{"formula": "O_i at the Σ5 (210)[001] STGB in fcc Cu", "case": "1 O per 0.14 nm² of GB, tension ⊥ GB, 0 K, fixed lateral cell, 30-site bicrystal, min. lateral size 3.6 Å, GB–GB distance 12 Å", "xc": "RPBE", "remark": "not checked against measurements; less sure, as a step didn't converge; the boundary with O gave way in part first, so it may depend much on the loading steps", "relative change in ideal tensile strength σ_max from the clean-boundary value [%]": -28.4}